SnAs, (10-10) film, t ≈ 10 Å, outermost As atoms replaced with Au; hybrid DFT (HSE06); work function: 4.19 eV
tetragonal V₅Mo₄Rh (P4/mmm, No. 123), (110) slab, film 4.3 angstroms in thickness; hybrid DFT (HSE06); work function: 4.59 eV
TiTa5 (P21/m), (100) surface, 10.7 Å film; DFT (PBEsol); work function: 4.04 eV
orthorhombic Ga₃NPSb (Imm2, No. 44), (100) slab, film 5.5 angstroms in thickness; DFT-LDA (remark: doubtful); work function: 4.82 eV
tetragonal ZrAl₂Si (I4/mmm, No. 139), (100) slab, film 9.6 angstroms in thickness; vdW-DF-C09; work function: 4.26 eV
NbAsSe5, sheet; TM (remark: doubtful: the k-mesh, or the interpolation on it, may be too coarse); work function: 4.72 eV
cubic LaPt (Fm3̄m, No. 225), (110) slab, film 16.8 angstroms in thickness; rev-vdW-DF2; work function: 3.44 eV
orthorhombic IrCo₅Al₆ (Cmmm, No. 65), (010) slab, film 12.1 angstroms in thickness; DFT (r2SCAN); work function: 4.94 eV
half-Heusler YbPtSb, (110) slab, film 11.5 angstroms in thickness; DFT (PBEsol); work function: 3.66 eV
rhombohedral RuRh₄ (R3̄m, No. 166), (101̄1) slab, film 9.2 angstroms in thickness; DFT (PBEsol); work function: 4.92 eV
tetragonal RhCo (I4₁/amd, No. 141), (001) slab, film 12.9 angstroms in thickness; hybrid DFT (HSE06) (remark: doubtful); work function: 4.54 eV
monoclinic WTaAs₃ (C2/m, No. 12), (100) slab, film 11.0 angstroms in thickness; hybrid DFT (HSE06); work function: 4.94 eV
YRh₂Ga₂, (100) film, thickness ≈ 8 Å, indices referred to the ordered cell; hybrid DFT (HSE06); work function: 3.92 eV
tetragonal Ba₃Ti₂O₆ (I4/mmm, No. 139), (101) slab, film 11.7 angstroms in thickness; DFT (PBEsol); work function: 1.71 eV
monoclinic Ca₂GaAl₂ (C2/m, No. 12), (010) slab, film 4.5 angstroms in thickness; r2SCAN+SOC; work function: 3.16 eV
tetragonal VRh₃Ga₂ (P4/mmm, No. 123), (110) slab, film 6.0 angstroms in thickness; HSE12s; work function: 4.59 eV
orthorhombic GeSi₃C₃Sn (Amm2, No. 38), (010) slab, film 17.2 angstroms in thickness; optPBE-vdW; work function: 5.01 eV
tetragonal RhPt (I4₁/amd, No. 141), (110) slab, film 5.4 angstroms in thickness; r2SCAN+SOC; work function: 5.08 eV
YHg3 (P63/mmc), (0001) surface, 9.7 Å film; DFT (r2SCAN); work function: 3.94 eV
tetragonal TaAl (I4₁/amd, No. 141), (101) slab, film 10.7 angstroms in thickness; hybrid DFT (HSE06); work function: 4.30 eV
cubic PdNiSb (F4̄3m, No. 216), (110) slab, film 4.1 angstroms in thickness; WC; work function: 4.61 eV
trigonal ScHf₂N₃ (P3̄m1, No. 164), (101̄0) slab, film 13.7 angstroms in thickness; hybrid DFT (HSE06); work function: 4.14 eV
YAgSn, (10-10) film, about 8 Å thick, with Au for the outermost Ag; DFT (r2SCAN); work function: 4.71 eV
Ni3Cu (R-3m), (11-20) surface, 6.2 Å film; DFT (PBEsol); work function: 4.65 eV
orthorhombic ZrPdIn₂ (Cmcm, No. 63), (001) slab, film 10.4 angstroms in thickness; r2SCAN+rVV10; work function: 4.22 eV
La₂YRhPd₂Sn₃, (010) film, ~13 Å slab cut parallel to the {10-10} planes of the hexagonal parent structure; DFT (r2SCAN); work function: 2.61 eV
PdNi₄, (110) film, approx. thickness: 8 Å, orientation: {210} (parent cubic basis), substitution: Pt for outermost Ni; DFT (r2SCAN); work function: 4.95 eV
tetragonal Rh₂InSn (I4/mmm, No. 139), (100) slab, film 8.7 angstroms in thickness; rev-vdW-DF2; work function: 4.79 eV
tetragonal VWRu (P4/nmm, No. 129), (100) slab, film 6.1 angstroms in thickness; optB88-vdW; work function: 3.84 eV
rhombohedral Ti₃VCN₃ (R3m, No. 160), (112̄0) slab, film 7.4 angstroms in thickness; r2SCAN+D3(BJ); work function: 3.28 eV
trigonal SrAu₂AgZn₂ (P3̄m1, No. 164), (101̄0) slab, film 7.7 angstroms in thickness; DFT (r2SCAN); work function: 4.33 eV
trigonal FeCo₃Ni₈ (P3̄1m, No. 162), (101̄0) slab, film 7.4 angstroms in thickness; hybrid DFT (HSE06) (remark: doubtful: the cells may be in different spin or electronic states, so their differences needn't come from the stated change); work function: 4.31 eV